Simulation summary

- ZnTe (F-43m) with P on 1.56% of the Te sites (2.8×10²⁰ cm⁻³), periodic array of neutral dopants, at the undoped r2SCAN+rVV10 lattice, site symmetry -43m: DFT (r2SCAN) (remark: not checked against measurements) mean bond distance between the phosphorus atom and its first neighbours 2.317 Å, off-site displacement of the phosphorus atom 0.00 Å, mean NN distance d<sub>NN</sub> of the replaced atom (undoped host) 2.633 Å